Computed values

Task: estimate the HSE06@PBE result for a sheet of PbHgBr4.
Answer: EA 4.39 eV

Task: estimate the DFT (PBE) result for rhombohedral Al2FeBiO6 in No. 146 (remark: not the ground state).
Answer: magnetic moment 0.50 μB per atom

Task: estimate the r2SCAN meta-GGA result for TaRu in P4/mmm (-1% biaxial strain in the (001) plane).
Answer: near-Fermi-level density of states (DOS, window half-width ≈ 0.2 eV) 0.979 states/eV per atom and mean Fermi velocity ⟨vF⟩ 5.114 10⁵ m/s

Task: estimate the DFT (PBEsol) result for trigonal Ga5AlAs5Bi in No. 156 (remark: doubtful).
Answer: C44 27.73 GPa, Poisson's ratio νH in the Hill approximation 0.328, isotropic aggregate VP 4.161 km s⁻¹, speed of sound (shear waves, polycrystal) 2.105 km s⁻¹ and ΘD (elastic) 243.3 K

Task: estimate the DFT (PBEsol) result for NaFeAs in P4/nmm (-1.2% biaxial strain in the (001) plane).
Answer: out-of-plane strain ε⊥ for the (001) orientation 1.274 %

Q: What does DFT (PBE) give for rhombohedral AlBi2ScO6 in No. 146 ((0001) in-plane biaxial strain of +1%)?
A: The V/N is 13.0 A^3/atom.

Task: estimate the DFT (PBEsol) result for GeSc2Te4 in I-4m2 (at 3 GPa).
Answer: V/N 26.6 A^3/atom

Task: estimate the DFT (PBEsol) result for a two-dimensional structure of niobium(IV) telluride.
Answer: E_f -0.40 eV atom⁻¹